First-principles data

Crystal & Space group & Case & Method & Remark & Result \\
\hline
trigonal Cd5TeSe4 & P3m1, No. 156 & electron transport & r2SCAN+SOC & The undoped crystal's own electrons and holes change the coefficient by 10 μV/K or more up to 10¹⁸ per cm³ at 600 K and up to 10¹⁹ at 900 K, and the second set's often at heavier doping and lower temperature too. Those values hang on the gap, and on giving electrons and holes the same relaxation time. r2SCAN usually makes a gap too narrow. HSE06 gives these bands a gap of 0.58 eV & maximum PF/τ at 300 K 1.1 ×10¹⁰ W/(m K² s); maximum PF/τ at 600 K 2.7 ×10¹⁰ W/(m K² s); maximum PF/τ at 900 K 4.9 ×10¹⁰ W/(m K² s) \\
tetragonal BiF5 & I4/m, No. 87 & hole carriers & HSE06+SOC & The holes are so heavy that they may hop rather than move in bands, which the calculation assumes & maximum PF/τ at 300 K 30 ×10¹⁰ W/(m K² s); maximum PF/τ at 600 K 32 ×10¹⁰ W/(m K² s); maximum PF/τ at 900 K 29 ×10¹⁰ W/(m K² s) \\
Ruddlesden–Popper Ba3Hf2S7 & I4/mmm, No. 139 & hole carriers & HSE06+SOC & - & maximum PF/τ at 300 K with a Seebeck coefficient of at least 100 μV/K in magnitude 9.4 ×10¹⁰ W/(m K² s) \\
triclinic IrP3O9 & P-1, No. 2 & electron transport & r2SCAN+SOC & - & maximum PF/τ at 600 K 7.9 ×10¹⁰ W/(m K² s); maximum PF/τ at 900 K 7.6 ×10¹⁰ W/(m K² s) \\
Sc2GeS4 & Pnma & holes & r2SCAN+SOC & - & maximum PF/τ at 900 K 17 ×10¹⁰ W/(m K² s) \\
trigonal Sn2Sb2Te5 & P-3m1, No. 164 & hole carriers & r2SCAN+SOC & The undoped crystal's own electrons and holes change the coefficient by 10 μV/K or more up to 10¹⁸ per cm³ at 300 K, up to 10¹⁹ at 600 K and up to 10²⁰ at 900 K, and the second set's often at heavier doping and lower temperature too. Those values hang on the gap, and on giving electrons and holes the same relaxation time. r2SCAN usually makes a gap too narrow. HSE06 gives these bands a gap of 0.15 eV & maximum PF/τ at 600 K 60 ×10¹⁰ W/(m K² s); maximum PF/τ at 900 K 82 ×10¹⁰ W/(m K² s) \\
monoclinic NiHf2S4 & Cm, No. 8 & hole carriers & HSE06+SOC & - & maximum PF/τ at 300 K 6.3 ×10¹⁰ W/(m K² s); maximum PF/τ at 600 K 23 ×10¹⁰ W/(m K² s); maximum PF/τ at 900 K 44 ×10¹⁰ W/(m K² s) \\
SnS2 & Fd-3m & holes & HSE06+SOC & - & maximum PF/τ at 300 K 69 ×10¹⁰ W/(m K² s); maximum PF/τ at 600 K 100 ×10¹⁰ W/(m K² s); maximum PF/τ at 900 K 120 ×10¹⁰ W/(m K² s) \\
monoclinic Ba3Ca2Si2N6 & C2/c, No. 15 & electron transport & HSE06+SOC & - & maximum PF/τ at 900 K 14 ×10¹⁰ W/(m K² s) \\
triclinic BaCa(O2)2 & P-1, No. 2 & hole carriers & HSE06+SOC & - & maximum PF/τ at 300 K 27 ×10¹⁰ W/(m K² s); maximum PF/τ at 600 K 47 ×10¹⁰ W/(m K² s); maximum PF/τ at 900 K 53 ×10¹⁰ W/(m K² s) \\
triclinic CaBi2F12 & P-1, No. 2 & hole carriers & r2SCAN+SOC & The holes are so heavy that they may hop rather than move in bands, which the calculation assumes & maximum PF/τ at 300 K 5.5 ×10¹⁰ W/(m K² s); maximum PF/τ at 600 K 5.3 ×10¹⁰ W/(m K² s); maximum PF/τ at 900 K 4.8 ×10¹⁰ W/(m K² s) \\
monoclinic FeAs4 & C2/m, No. 12 & electron transport & HSE06+SOC & - & maximum PF/τ at 300 K 17 ×10¹⁰ W/(m K² s); maximum PF/τ at 600 K 48 ×10¹⁰ W/(m K² s); maximum PF/τ at 900 K 85 ×10¹⁰ W/(m K² s) \\